DFT results

Calculations on a dilute Sn dopant in orthorhombic Hf₂AlGe₃ (space group No. 38) with DFT (r2SCAN) yield a ΔH_sol(Sn on Ge site) of 0.38 eV, an enthalpy of solution of Sn substituting for Ge at the solubility limit of 0.38 eV and a relaxation volume of Sn on the Ge site of 7.1 Å³.
With DFT (r2SCAN), we obtain for a dilute Sn dopant in orthorhombic Sc₂Co₃Ge₅ (space group No. 36) a ΔH_sol(Sn on Ge site) of 0.16 eV, an enthalpy of solution of Sn substituting for Ge at the solubility limit of 0.16 eV and a relaxation volume of Sn on the Ge site of 5.7 Å³.